Computed values

Calculations on Al2Au4TiSc (space group P4/mmm) with DFT-r2SCAN yield a field gradient Vzz (Sc) of -0.09 ×10²¹ V/m², a field gradient's asymmetry (Sc) of 0.00, a quadrupole coupling size (Sc) of 0.472 MHz, a highest NQR line (Sc) of 0.101 MHz, a field gradient Vzz (Ti) of 0.25 ×10²¹ V/m² and a field gradient's asymmetry (Ti) of 0.00.